Simulation summary

monoclinic hafnia, carbon-copper pair (C$_{O}$–Cu$_{i}$), charge -1, on the O site with 4 Hf at 2.14 to 2.25 Å, atom: Cu with 3 O at 1.90 to 2.44 Å, 1 C at 1.92 Å and 5 Hf at 2.57 to 2.81 Å, part of the defect
functional: r2SCAN ΔSCF
remark: such values missed their lab check, which had only other elements
core-level Cu 2p binding-energy shift (relative to Cu on Hf's site at charge -3): 2.90 eV
initial-state part of the Cu 2p shift (relative to Cu on Hf's site at charge -3): 3.72 eV
final-state (screening) part of the Cu 2p shift (relative to Cu on Hf's site at charge -3): -0.82 eV